Simulation summary

compound, symmetry, system, experimental value, theory, remark, result
O3-KCrS2, -, spins alternating (10-10) planes, -, WC, -, magnetic moment 0.00 Bohr magnetons per atom
BaSr2Nb3O9, P4/mmm, -, -, MACE-MPA-0 (machine-learned potential), -, lowest zone-center optical phonon frequency (negative if imaginary) 46.08 cm⁻¹
monoclinic TaNb3P4, #5, -1.5% biaxial strain in the (010) plane, -, PBEsol, -, mean atomic volume 15.3 Å³ per atom
rhombohedral Pt4Au3, #160, +1% uniaxial strain along [0001], -, EAM (force field), -, mean atomic volume 16.9 Å³ per atom
CdSe, -, 2D sheet, -, PBE, doubtful, CBM depth below vacuum 4.17 eV
orthorhombic Sr3CaSe4, #65, -0.8% biaxial strain in the (001) plane, -, PBE, without LO-TO splitting, highest-frequency Γ mode without LO–TO splitting 194 cm⁻¹
trigonal ScAu2FeO4, #164, -, -, PBE, not the ground state, mean atomic volume 13.5 Å³ per atom
rhombohedral Ti2NbTa2C5, #160, +1% biaxial strain in the (10-10) plane, -, MACE-MPA-0 (machine-learned potential), -, mean atomic volume 11.0 Å³ per atom
monoclinic CoPdSi2, #4, -, -, PBEsol, -, cell parameter a 4.589 angstrom; lattice constant b 4.610 angstrom; lattice constant c 4.603 angstrom; density 7.558 g/cm³; mean nearest-neighbour distance 2.378 angstrom; conventional unit cell angle β 91.82 degrees
tetragonal BaMnPAs, #139, at 1 GPa, -, PBEsol, -, cell parameter a 3.892 angstrom; lattice constant c 22.99 angstrom; density 5.686 g/cm³; mean nearest-neighbour distance 2.674 angstrom; distance from manganese to the closest atom in its first coordination shell 2.324 angstrom; distance from manganese to the furthest atom in its first coordination sphere 2.324 angstrom
tetragonal Ti2Rh5Cu2Al5, #99, -, -, PBE, -, calculated E_g 0.00 eV
trigonal Bi2SbTe3, #164, -2.4% biaxial strain in the (0001) plane, -, PBEsol, -, ΔE vs. the undeformed cell 5.192 meV/atom; mean biaxial stress (tension positive) -0.486 GPa
tetragonal Mn3Zn, #139, -, -, r²SCAN, -, magnetic moment 0.64 Bohr magnetons per atom
PbSi2C3, I-4m2, -, -, PBEsol, without LO-TO splitting, highest-frequency Γ mode without LO–TO splitting 747 cm⁻¹
SnAsSe, -, 2D sheet, -, PBE+D3(BJ), -, ionization potential 5.77 eV
monoclinic Nb2TiVO8, #8, "-2.4% biaxial strain in the (001) plane, other dimensions held", -, HSE06, -, maximum atom-resolved spin moment 1.362 Bohr magnetons
InGaSb2, P3m1, at 0.5 GPa, -, LDA, without LO-TO splitting, highest-frequency Γ mode without LO–TO splitting 217 cm⁻¹
La4PbSb2, I-42d, "+2.4% biaxial strain in the (001) plane, other dimensions held", -, PBE, -, ΔE vs. the undeformed cell 13.44 meV/atom; mean biaxial stress (tension positive) 2.481 GPa
zinc-blende GaAs, F-43m, -, band gap = 1.43 eV (bulk), HSE06, -, calculated minimum direct band gap 1.022 eV
hexagonal BiPbO2, #194, on the lattice of AuPbO2, -, LDA, -, density of states within about 0.2 eV of the Fermi energy 0.824 states/eV per atom
monoclinic GeSi11, #8, -0.8% biaxial strain in the (001) plane, -, Tersoff (force field), -, ΔE vs. the undeformed cell 1.451 meV/atom; mean biaxial stress (tension positive) -1.444 GPa
trigonal Li2SnF6, #162, +1% uniaxial strain along [11-20], -, r²SCAN, -, static dielectric constant 6.7
hexagonal Nb6AlSiC4, #187, -, -, PBEsol, -, density of states within about 0.4 eV of the Fermi energy 0.371 states/eV per atom
MgZnSe2, P3m1, -, -, LDA, -, calculated E_g 1.46 eV